First-principles data

Ba₂FeMoSe₆ in I4/m, no. 87, under an applied pressure of 3 GPa
functional: LDA
remark: doubtful
N(E) within ~0.2 eV of EF: 0.611 states/eV per atom
spin polarization near EF: -60.38 %
maximum site-projected spin moment: 2.274 μB

PtCo₂Ni in P3m1, no. 156, under uniaxial strain of -2.4% in the [11̄00] direction
functional: PW91
N(E) within ~0.2 eV of EF: 0.899 states/eV per atom
average band velocity magnitude at EF: 3.524 10⁵ m/s
spin polarization near EF: -62.49 %
maximum site-projected spin moment: 1.791 μB
E_strained − E_unstrained: 7.226 meV atom⁻¹
σ_uniaxial (tensile > 0): -7.872 GPa

VOCl, freestanding sheet, strained -2% along both in-plane axes
functional: vdW-DF-C09
N(E) within ~0.2 eV of EF: 0.981 states/eV per atom
spin polarization near EF: 100 %
maximum site-projected spin moment: 1.891 μB
E_strained − E_unstrained: 6.480 meV atom⁻¹
average in-plane stress σ2D (+ tensile, − compressive): -1.712 N/m

Li₃In in Fm3̄m, no. 225, under uniaxial strain of +3% in the [110] direction
functional: WC
N(E) within ~0.2 eV of EF: 0.407 states/eV per atom
average band velocity magnitude at EF: 8.301 10⁵ m/s

SiSe₂ in P4₂/mnm, no. 136
functional: PBE+D3(BJ)
N(E) within ~0.2 eV of EF: 0.216 states/eV per atom

α-ThSi2-type CaSi₂
functional: PBEsol
N(E) within ~0.2 eV of EF: 0.261 states/eV per atom
relative energy vs. the R3̄m polymorph: 2.04 meV atom⁻¹

ordered W₀.₂₅Mo₀.₇₅ in P2/m, no. 10
functional: PBE
N(E) within ~0.2 eV of EF: 0.587 states/eV per atom

WC in P63mc
functional: PBE
N(E) within ~0.2 eV of EF: 0.248 states/eV per atom
average band velocity magnitude at EF: 3.577 10⁵ m/s

AgAl₃ in Cmmm, no. 65
functional: PBE
N(E) within ~0.2 eV of EF: 0.358 states/eV per atom

ordered Zr₀.₅Ti₀.₅Se₂ in I4̄m2, no. 119
functional: revPBE
N(E) within ~0.2 eV of EF: 0.226 states/eV per atom

Sr₂CuO₂I₂ in I4/mmm, no. 139, uniaxial [110] strain of -2.4%, laterally clamped
functional: PBE+D3(BJ)
remark: doubtful
N(E) within ~0.2 eV of EF: 0.137 states/eV per atom

Pt in Fm-3m
functional: optB88-vdW
N(E) within ~0.2 eV of EF: 1.890 states/eV per atom
average band velocity magnitude at EF: 4.083 10⁵ m/s
shear modulus (VRH average): 55.86 GPa
Hill Young's modulus EH: 155.8 GPa
c11: 303.0 GPa
c12: 218.1 GPa
expt.: shear modulus = 61 GPa (fcc, commercial purity), Young's modulus = 168 GPa (293 K), C11 = 347 GPa (fcc), C12 = 250.7 GPa (single crystal, 300 K)

HfTi₂N₃ in P3̄m1, no. 164, under uniaxial strain of -1.5% in the [0001] direction
functional: r2SCAN
N(E) within ~0.2 eV of EF: 0.333 states/eV per atom

Ni2GeSi in P21/m, +1.6% biaxial strain in the (100) plane
functional: r2SCAN
N(E) within ~0.2 eV of EF: 0.288 states/eV per atom

RuB₄ in Pnnm, no. 58, under an applied pressure of 8 GPa
functional: revPBE
N(E) within ~0.2 eV of EF: 0.244 states/eV per atom

TaWSe2Te2 in P3m1
functional: optB88-vdW
N(E) within ~0.2 eV of EF: 0.515 states/eV per atom